GGA-PBEsol gives Li2AlIrO4 in P2/m (+2% biaxial strain in the (100) plane, other dimensions held) a strain energy Es of 9.190 meV/atom and an average in-plane normal stress (+ tensile, − compressive) of 7.966 GPa. PBEsol+D3(BJ) predicts that Mg4STe3 in Cm (+2% biaxial strain in the (001) plane, other dimensions held) has a strain energy Es of 6.705 meV/atom and an average in-plane normal stress (+ tensile, − compressive) of 1.785 GPa.